First-principles data

Task: estimate the DFT-PBEsol result for neutral Co on the Ru site (CoRu) (site 3 of 3) in Y2Ru3CoSi4 (P-4m2) (30-atom supercell).
Answer: density of states N(E) averaged over approximately EF ± 0.4 eV 0.475 states/eV per atom

Task: estimate the DFT (LDA) result for the (11-20) facet of BaAgSi (P63/mmc) (6.6 Å thick film) (remark: doubtful: it includes the strain energy of another functional's geometry).
Answer: surface formation energy 0.95 J m⁻²